[r2SCAN+rVV10] CaAgSn2Se4 (P2/m, #10): states at the Fermi level per eV per atom of its element (Ag 4d) = 0.079, states at the Fermi level per eV per atom of its element (Ca 3d) = 0.072, states at the Fermi level per eV per atom of its element (Sn 5s) = 0.22, states at the Fermi level per eV per atom of its element (Sn 5p) = 0.029, states at the Fermi level per eV per atom of its element (Se 4p) = 0.26
[r2SCAN shifted to the HSE06 gap] Ba3H5Cl (Cmcm, #63): refractive index at 589 nm (along a) = 1.96, refractive index at 589 nm (along b) = 1.95, refractive index at 589 nm (along c) = 1.96
[r2SCAN] Ag2Zn5Al (Pbam, #55): interband ε2 (3 eV) = 7.7, interband ε2 (5 eV) = 2.4
[r2SCAN] MgRh2Se4 (Fd-3m, #227): calculated band gap = 0.9 eV
[r2SCAN] YTaIr2Sb2 (Pmn2_1, #31): electrons per atom (filled shells, Sb 5s) = 1.5, band centre from the valence band top (filled shells, Sb 5s) = -10.20 eV, electrons per atom (filled shells, Sb 5p) = 3.5, band centre from the valence band top (filled shells, Sb 5p) = -3.68 eV
[r2SCAN] Nb4MoMn5 (P4/mmm, #123): magnetisation = 0.26 T, spin polarisation at Fermi level = 37 %
[r2SCAN] Ca2AuSn (Fm-3m, #225): reflectance (450 nm) = 56 %, reflectance (550 nm) = 52 %, reflectance (633 nm) = 59 %, reflectance (650 nm) = 60 %
[r2SCAN+U+rVV10] K2CaMnI6 (R-3): calculated band gap = 3.7 eV